Calculated properties

Compound; Symmetry; Case; Method; Result
In2NbO5; Cmm2; -; r2SCAN; "crystallographic density Dx 5.20 g/cm3; energy above the convex hull of competing phases 119 meV per atom; cohesive energy 5.33 eV atom⁻¹"
Ag2Zn3O4; P-3m1; -; r2SCAN; "crystallographic density Dx 7.83 g/cm3; energy above the convex hull of competing phases 143 meV per atom; cohesive energy 3.39 eV atom⁻¹; DOS at the Fermi level 0.47 per eV per atom"
Na21CaZr12O35(NO2); Pm; -; HSE06; "crystallographic density Dx 4.01 g/cm3; energy above the convex hull of competing phases 50 meV per atom"
Cu2Mn3Te4; Pbcn; -; r2SCAN; "crystallographic density Dx 6.42 g/cm3; cohesive energy 3.29 eV atom⁻¹"
Ba3B19O7; C2; -; r2SCAN; "crystallographic density Dx 4.17 g/cm3; energy above the convex hull of competing phases 44 meV per atom; cohesive energy 6.33 eV atom⁻¹"
MnIr3Ga2; P-3m1; -; r2SCAN; "crystallographic density Dx 15.39 g/cm3; energy above the convex hull of competing phases -12 meV per atom; cohesive energy 5.55 eV atom⁻¹; DOS at the Fermi level 0.24 per eV per atom"
BaAu3GaS4; Pnna; -; r2SCAN; "crystallographic density Dx 6.39 g/cm3; energy above the convex hull of competing phases 59 meV per atom; cohesive energy 3.83 eV atom⁻¹"
YRhGaSb3; I4/mmm; -; r2SCAN+rVV10; "crystallographic density Dx 7.55 g/cm3; energy above the convex hull of competing phases 82 meV per atom; cohesive energy 4.29 eV atom⁻¹; DOS at the Fermi level 0.32 per eV per atom"
Zr2SiN4; Pnma; -; r2SCAN; "crystallographic density Dx 5.17 g/cm3; cohesive energy 6.63 eV atom⁻¹"
Ta2N3; Cm; no spin; r2SCAN; "crystallographic density Dx 10.81 g/cm3; cohesive energy 7.27 eV atom⁻¹; DOS at the Fermi level 0.077 per eV per atom"
MgFe2RuO6; R3; -; r2SCAN; "crystallographic density Dx 5.42 g/cm3; energy above the convex hull of competing phases 82 meV per atom; cohesive energy 5.17 eV atom⁻¹"
LaY2Bi2SeF; P63/mmc; -; r2SCAN; "crystallographic density Dx 7.26 g/cm3; cohesive energy 4.84 eV atom⁻¹; DOS at the Fermi level 0.083 per eV per atom"